First-principles data

With r²SCAN, we obtain for AgSr3Li3 (Imm2) a r.m.s. velocity on the Fermi surface of 4.94 10⁵ m/s, a plasma frequency along the a axis of 3.13 eV, a Drude plasma frequency for E ∥ b of 3.71 eV and a c-axis plasma frequency of 3.31 eV. Calculations on α-Al2O3 with r2SCAN+rVV10 yield a crystal density of 4.00 g/cm^3, a ΔE vs. competing phases of -320 meV/atom and an atomization energy per atom of 6.58 eV atom⁻¹. In experiments on Al2O3 (R-3c), the density is 3.97 g/cm³ (α, theoretical density) and the cohesive energy is 3052 kJ/mol (α, 0 K, from formation enthalpies). With Boltzmann equation in the hybrid HSE06, we obtain for TbGa3B4O12 (R32) a coherence fraction κ_C/κ_L at 300 K (HSE06, BTE) of 11.18 %, an anisotropy factor κ_lat(max)/κ_lat(min) at T = 300 K from the BTE with the HSE06 hybrid functional of 1.41, a smallest principal value of the HSE06 BTE lattice thermal conductivity tensor at 300 K of 4.13 W m⁻¹ K⁻¹, an average phonon broadening relative to mode frequency at 300 K from the BTE with the HSE06 hybrid functional of 1.84 % and an average lattice thermal conductivity at 300 K (HSE06) of 4.7 W m⁻¹ K⁻¹. With Boltzmann equation in r2SCAN+U, with Ca's mass set to 24.3, we obtain for VCa2O3 (P-3m1) (temperature: 300, grain: 20, mass of: Ca, mass: 24.3) an average frequency-normalised phonon broadening at 300 K from Boltzmann transport in r2SCAN+U with a modified mass for one element of 0.66 %, an interband tunnelling share of the lattice thermal conductivity at 300 K (Boltzmann equation, r²SCAN+U, modified mass for one element) of 0.79 %, a four-phonon scattering fraction for heat-carrying phonons at 300 K (BTE, r2SCAN+U, one element's mass changed) of 9.4 % and a phonon mean free path at 50% cumulative lattice thermal conductivity at 300 K (BTE, r2SCAN+U, one element's mass changed) of 30.2 nm. Calculations on Bi2PbBa2 (Immm) with Meep, on r2SCAN yield a WGP extinction ratio at 193 nm of 8.8 dB and a wire-grid polarizer transmittance at 193 nm of 24 %. With r²SCAN, we obtain for a ZnCu2SiTeS3(0 1 0) slab (Cm) a surface energy per unit area of 0.48 J/m^2. With r2SCAN+U, we obtain for CuPO4 (C2/c) a total magnetic moment per atom of 0.00 μB per atom. Calculations on GaCo5Mn4 (R-3m) (wavelength: 300, thickness: 10) with r²SCAN yield a CIELAB b* of -3, a C* of 4, a total solar absorptance of a smooth, flat surface of 43 %, a visible light transmittance of a film 10 nm thick of 23 %, a width of the photon-energy range with indefinite permittivity of 0.00 eV and a reflectance contrast between polarisations at 300 nm of 2 points. Calculations on Co2Nd5O12 (C2/m) with r²SCAN yield an average 400–700 nm optical absorption per particle volume for a small spherical nanoparticle in water of 8.3 μm² per μm³. With AMSET without the carriers' screening of phonons (r2SCAN's bands fitted to HSE06's, with spin-orbit coupling), we obtain for LiCuIn2Se4 (I-4) a polar optical phonon (POP) fraction of intrinsic hole scattering at 900 K of 96 %, a thermoelectric power factor (PF) anisotropy ratio, best/worst axis, with hole doping optimized for the best axis (AMSET, T = 900 K) of 1.2, a p-type PF_max (AMSET, best axis, 900 K) of 16.6 μW/(cm K²), a hole conductivity σ_p from AMSET (10¹⁹ holes/cm³, 900 K) of 11 S/cm and an AMSET-calculated mobility at 900 K for a hole concentration of 10¹⁹ cm⁻³ of 7 cm²/(V s). With strained cells' stresses (r2SCAN+rVV10), we obtain for InBiS3 (P21/m) a longitudinal (P-wave) modulus fed into AMSET of 71 GPa. Calculations on SnAg7 (P-6m2) with r2SCAN+rVV10, from the optical spectrum yield a plasma frequency of the conduction electrons of 6.11 eV.